{"compound": "clean Cu(111)", "system": "bis(ethylcyclopentadienyl)ruthenium adsorbed, in-plane cell area 0.88 nm²", "method": "r2SCAN+rVV10", "Δμ per cell on adsorption (positive for positive end outward) [e Å]": 0.37, "work function change upon adsorption [eV]": -0.76, "ZPE correction to the adsorption energy [eV]": -0.07, "ΔS_ads^harm at 250 °C, 1 bar [J/(mol K)]": -170}
{"compound": "freestanding (010)-oriented ZrO₂ thin film 6 cation layers thick, cut from the ferroelectric orthorhombic Pca2_1 phase", "system": "polar c axis, 1 O replaced with F (2 F per O) on each face of a 27 Å² surface cell", "method": "r2SCAN on r2SCAN+rVV10 geometries", "remark": "not checked against measurements", "γ_surf (mean of both faces, relative to the crystal and free HF and H2O at 0 K) [J/m^2]": 0.31, "energy with respect to the bulk monoclinic (P21/c) phase and isolated HF and H₂O molecules at 0 K [meV per cation]": 135.4, "ΔE_bulk of the parent phase relative to the m-phase (P21/c) [meV per cation]": 50.0, "ΔE_rxn per O exchanged for 2 F (clean-slab reference, HF consumed, H₂O formed, negative if favored) [eV]": -2.604, "absolute electrostatic potential energy difference between the vacuum regions on either side of the slab [eV]": 0.00}
{"compound": "gas-phase reaction HF + cyclo[NHSiH2NHSiH2] → NH2SiH2NHSiH2F", "system": "second reactant: a molecular model of a silazane ring of two Si; surface modeled: silicon nitride", "method": "ωB97X-D3(BJ)", "remark": "a structure keeps a stray imaginary mode", "ΔSr(T = 298 K, P = 1 bar) [J/(mol K)]": -107.2, "reaction zero-point energy change ΔE_ZPE [kJ/mol]": 12.3}
{"compound": "amorphous Ga-Zn-O with Ga:Zn = 2:1", "system": "O atom (bonded to 1 Ga and 3 Zn; 3.76 Å from the defect) at interstitial H (charge +1; as a hydroxyl; nearest metals Ga at 2.2 Å, Ga at 2.3 Å, Ga at 2.6 Å, Ga at 2.8 Å and Ga at 3.4 Å)", "method": "HSE06 on r2SCAN geometries", "remark": "such values missed their lab check; a learned potential made the glass", "¹⁷O quadrupolar coupling constant C_Q [MHz]": 4.03}
{"compound": "pristine rutile TiO₂(110)", "system": "reaction Ti* + HfCl4(g) → [1 Hf in Ti's place]* + TiCl4(g) at a top Ti atom (originally bonded to 5 O), 1.15 nm² slab cell", "method": "RPBE//r2SCAN+rVV10", "remark": "not checked against measurements; sensitive to the slab's thickness", "ΔE of the conversion reaction [eV]": 0.28}
{"compound": "two-atom system of uncharged Mg and Mn in free space", "system": "lowest-lying state found, measured from the free-atom dissociation limit", "method": "scalar-relativistic ωB97M-V", "remark": "not checked against measurements", "pair potential V(r) at r = 1.6 Å [eV]": 7.497, "pair potential V(r) at r = 1.8 Å [eV]": 4.498, "pair potential V(r) at r = 2 Å [eV]": 2.816, "pair potential V(r) at r = 2.2 Å [eV]": 1.845, "pair potential V(r) at r = 2.4 Å [eV]": 1.069, "pair potential V(r) at r = 2.6 Å [eV]": 0.579}
{"compound": "Y-doped monoclinic Hf₀.₅Zr₀.₅O₂ (P21/c) with Y on 6.25% of cation sites and charge-compensating vacancies on 1.56% of O sites", "system": "εxx = εyy = +1% referred to the polar phase's (111) plane, this phase's own lowest-energy orientation, one SQS realization, Hf₁₅Zr₁₅Y₂O₆₃", "method": "HSE06 on r2SCAN+rVV10 geometries", "remark": "not checked against measurements; the monoclinic phase is strongly distorted", "offset of the highest occupied level from that of the polar Pca2_1 film, aligned at the anions [eV]": -0.12, "CBO with respect to the polar Pca21 film, aligned at the anions [eV]": 0.40}
{"compound": "Cu atom dissolved interstitially in amorphous W₂N", "system": "relaxed from the largest voids, site-averaged", "method": "DFT-r2SCAN", "remark": "not checked against measurements; a learned potential made the glass; the glass settled further at some sites", "dissolution energy relative to bulk Cu [eV]": 0.87}